First-principles data

LuYZrTa (Pmm2); r²SCAN; lattice parameter along the a axis 3.254 Å; b-axis length 5.146 Å; c lattice constant 5.893 Å; density 9.022 g/cm^3; mean NN distance 3.096 Å; shortest Zr–neighbor distance in the first coordination shell 3.011 Å
InNbO4 (Cmmm), +1.2% biaxial strain in the (010) plane; GGA-PBE; calculated bandgap energy 2.0 eV
ordered Nb0.75Ta0.25O2 (Cmmm); r²SCAN; volume per atom 12 Å^3/atom
SbTe2 (P-3m1); rev-vdW-DF2 (remark: doubtful: the k-mesh, or the interpolation on it, may be too coarse); density of states within about 0.2 eV of the Fermi energy 0.792 states/eV per atom; Fermi velocity averaged over the Fermi surface 7.650 10⁵ m/s